crystal & space group & theory & modulus of rigidity (G) [GPa] & elastic modulus (E) [GPa] \\
\hline
Sr$_{2}$AuScO$_{4}$ & I4/mcm, No. 140 & r2SCAN & 24 & 67 \\
Hf$_{3}$(BO$_{3}$)$_{4}$ & I$\bar{4}$3d, No. 220 & r2SCAN & 24 & 65 \\
Ca$_{2}$V$_{2}$O$_{7}$ & Ima2, No. 46 & r2SCAN & 59 & 154 \\
HgZnGeS4 & I-4 & r2SCAN+rVV10 & 19 & 51 \\
Zr$_{2}$Ir$_{2}$GeTe & P$\bar{4}$m2, No. 115 & PBEsol & 68 & 179 \\
Tl$_{2}$Ti$_{2}$O$_{7}$ & C2/m, No. 12 & r2SCAN & 31 & 85 \\
ScC & C2/c, No. 15 & PBEsol & 87 & 217 \\
SrIr2O4 & P21/m & r2SCAN & 50 & 132 \\
Ga4Bi3Sb & I-42m & r2SCAN+rVV10 & 27 & 67 \\
Zn$_{4}$Ta$_{2}$O$_{9}$ & P$\bar{3}$c1, No. 165 & r2SCAN & 57 & 155 \\
CuB3SeS3 & C2/m & r2SCAN & 55 & 133 \\
LiMg$_{4}$Cu$_{4}$Ge$_{4}$ & P$\bar{4}$2m, No. 111 & r2SCAN+rVV10 & 41 & 105 \\